Calculated properties

Task: estimate the DFT (PBEsol) result for the (001) face of FeB-type titanium monosilicide (7.4 Å film).
Answer: workfunction 4.12 eV

Task: estimate the PBEsol+D3 result for Sr6Li2SbAsO12 in R-3.
Answer: electron effective mass 0.43 mₑ

Task: estimate the DFT (PBE) result for a neutral H interstitial in GeSi3 in P1 (24-atom cell, Si-rich) (remark: doubtful: it includes the strain energy of another functional's geometry).
Answer: defect formation enthalpy ΔHf 1.59 eV

Q: What does DFT (r2SCAN) give for the (11-20) surface of InAlN2 in P3m1 (10.0 Å film)?
A: The EA is 4.13 eV.

Q: What does DFT (PBEsol) give for fluorite-type cobalt disilicide?
A: The mean density of states in a window of roughly ±0.4 eV centred on EF is 0.341 states/eV per atom.

Task: estimate the DFT (PBEsol) result for the (010) face of Pb3SSe2 in Immm (12.1 Å film).
Answer: IP 4.45 eV

Q: What does r²SCAN+rVV10 give for a freestanding sheet of 1T-hafnium diselenide in P-3m1 (3 layers)?
A: The IP is 5.89 eV.

Task: estimate the DFT (PBEsol) result for a (111)-oriented film of NiCu3 (about 8 Å thick).
Answer: length of lattice vector a 5.000 Å, mean nearest-neighbour distance 2.469 Å and out-of-plane distance between the outermost atoms 6.113 Å

Task: estimate the RPBE result for a (100)-oriented film of Al4Sr (about 9 Å thick).
Answer: workfunction 3.65 eV

Q: What does DFT (PBE) give for Zr2As3Se in P4mm?
A: The mean density of states in a window of roughly ±0.4 eV centred on EF is 0.251 states/eV per atom.

Task: estimate the rev-vdW-DF2 result for the (001) face of rock-salt zirconium nitride in Fm-3m (9.1 Å film) (remark: doubtful: it includes the strain energy of another functional's geometry).
Answer: E_surf 1.76 J/m2

Task: estimate the DFT (LDA) result for the neutral point defect V_{N} (site 3 of 6) in Al5GaN6 in Cm (36-atom cell, from the pure elements) (remark: doubtful: it includes the strain energy of another functional's geometry).
Answer: defect formation enthalpy ΔHf 6.65 eV